DFT results

1. TaRhSi [Pnma], (001) surface, 10.9 Å film: DFT-r2SCAN surface energy 3.0 J/m²
2. intermetallic CrIr2Rh [No. 123], neutral iridium antisite on the chromium site, 32-atom cell: r2SCAN+rVV10 density of states within about 0.4 eV of the Fermi level 0.797 states/eV per atom, spin polarisation near the Fermi level 27.67 %, net spin moment of the cell 11.53 μB, largest spin moment on one atom 2.569 μB
3. (100)-oriented intermetallic Sc2ZrGa2 surface [No. 127], 11.4 Å film: r2SCAN+SOC density of states within about 0.2 eV of the Fermi level 1.128 states/eV per atom
4. CdIn2SiAs4 [No. 121]: vdW-DF-cx shear modulus (Hill average) 26.26 GPa, Young's modulus (Hill average) 68.16 GPa, elastic constant C11 81.68 GPa, elastic constant C12 43.07 GPa, elastic constant C13 45.65 GPa, elastic constant C33 74.27 GPa